Computed values

Cu1 Ru1 (P4/mmm, No. 123) by GGA-PBEsol → minimum optical phonon frequency ω_min at the Γ point (imaginary modes negative) 164.1 cm^-1
Bi1 K1 O6 Sn2 (P4/mmm, No. 123) by MACE-MPA-0 (machine-learned potential) → minimum optical phonon frequency ω_min at the Γ point (imaginary modes negative) -144.5 cm^-1
ordered In₀.₁Ga₀.₁Al₀.₈As (Cm, No. 8) by PET-OMat-S (machine-learned potential) → minimum optical phonon frequency ω_min at the Γ point (imaginary modes negative) 47.23 cm^-1
Hg1 Li1 P1 (F4̄3m, No. 216), +2% biaxial strain parallel to (111) by PBE+D3(BJ) → minimum optical phonon frequency ω_min at the Γ point (imaginary modes negative) 151.2 cm^-1